Task: estimate the LAK with a full core hole on r2SCAN geometries result for an O atom (neighbours Zn at 1.96 Å (which has 4 O), Zn at 2.08 Å (4 O), Zn at 2.11 Å (4 O), In at 2.14 Å (5 O)) in amorphous InGaZnO4 of low density (5.24 g/cm³) (defect-free, quenched sample 4, 1 eV broadening, energy scale calibrated to ZnO's measured peak) (remark: such values missed their lab check; a learned potential made the glass).
Answer: onset of the O K-edge absorption (where the cross-section reaches 0.25 Mb) 531.60 eV, centroid of the O K-edge absorption (over 528 to 548 eV) 538.17 eV, peak energy of the O K-edge absorption (1st of 2 peaks) 533.9 eV and peak energy of the O K-edge absorption (2nd of 2 peaks) 544.1 eV